DFT results

Task: estimate the LAK on r2SCAN geometries result for a Ga atom (bonded to 4 O at 1.83 to 1.86 Å) (the 3rd highest in coupling of 3 such) in Ga-Zn-O in the amorphous phase (Ga:Zn at. ratio 1:2) (defect-free, quenched sample 4) (remark: such values missed their lab check; a learned potential made the glass).
Answer: quadrupole coupling C_Q of ⁷¹Ga -7.8 MHz

Task: estimate the LAK on r2SCAN geometries result for a Ga atom (bonded to 4 O; 3.90 Å from the defect) at an O vacancy with one H 2.2 Å away (charge -1; as H on metal; the missing O was bonded to 2 Ga and 1 Zn; the metals nearest to the vacant site are Ga at 1.2 Å, Zn at 1.9 Å, Ga at 2.4 Å, Ga at 2.7 Å and Zn at 3.1 Å) in Ga-Zn-O in the amorphous phase (Ga:Zn at. ratio 2:1) (remark: such values missed their lab check; a learned potential made the glass; metals trap two of the electrons).
Answer: quadrupole coupling C_Q of ⁷¹Ga 26.7 MHz

Task: estimate the r2SCAN with semicore states result for a Ga atom (bonded to 5 O at 1.85 to 1.99 Å) in In-Ga-O in the amorphous phase (In:Ga at. ratio 1:5) (defect-free, quenched sample 6) (remark: such values missed their lab check; a learned potential made the glass).
Answer: quadrupole coupling C_Q of ⁷¹Ga 10.4 MHz

Q: What does HSE06 on r2SCAN geometries give for a Ga atom (bonded to 4 O; 3.19 Å from the defect) at an O vacancy (charge 0; the missing O was bonded to 1 Ga and 3 Zn; nearest metals Ga at 1.6 Å, Zn at 1.7 Å, Zn at 2.6 Å, Zn at 2.8 Å and Ga at 3.2 Å) in Ga-Zn-O in the amorphous phase (Ga:Zn at. ratio 1:5) (remark: such values missed their lab check; a learned potential made the glass)?
A: The quadrupole coupling C_Q of ⁷¹Ga is 22.1 MHz.

Q: What does HSE06 on r2SCAN geometries give for a Ga atom (bonded to 6 O; 3.35 Å from the defect) at interstitial H (charge -1; as H on metal; nearest metals Ga at 1.5 Å, Zn at 2.2 Å, Ga at 2.7 Å, Ga at 3.0 Å and Ga at 3.3 Å) in amorphous Ga-Zn oxide (Ga:Zn = 5:1) (remark: such values missed their lab check; a learned potential made the glass; usually not the lowest form at this charge; includes a lasting rearrangement of the glass)?
A: The quadrupole coupling C_Q of ⁷¹Ga is 24.2 MHz.

Q: What does LAK on r2SCAN geometries give for a Ga atom (bonded to 6 O; 3.42 Å from the defect) at an O vacancy (charge 0; the missing O was bonded to 2 In and 2 Ga; nearest metals Ga at 1.6 Å, Ga at 1.7 Å, In at 2.6 Å, In at 2.8 Å and Ga at 3.4 Å) in In-Ga-O in the amorphous phase (In:Ga at. ratio 2:1) (remark: such values missed their lab check; a learned potential made the glass; includes a lasting rearrangement of the glass)?
A: The quadrupole coupling C_Q of ⁷¹Ga is 7.1 MHz.

Q: What does LAK on r2SCAN geometries give for a Ga atom (bonded to 6 O at 1.92 to 2.18 Å) in amorphous Ga2O3 (defect-free, quenched sample 8) (remark: such values missed their lab check; a learned potential made the glass)?
A: The quadrupole coupling C_Q of ⁷¹Ga is 22.3 MHz.

Q: What does r²SCAN give for a Ga atom (bonded to 4 O; 3.26 Å from the defect) at an O vacancy (charge 0; the missing O was bonded to 1 Ga and 2 Zn; nearest metals Ga at 1.4 Å, Zn at 1.5 Å, Zn at 1.8 Å, Ga at 3.3 Å and Ga at 3.4 Å) in Ga-Zn-O in the amorphous phase (Ga:Zn at. ratio 1:1) (remark: such values missed their lab check; a learned potential made the glass)?
A: The quadrupole coupling C_Q of ⁷¹Ga is 22.7 MHz and the field-gradient asymmetry η is 0.51.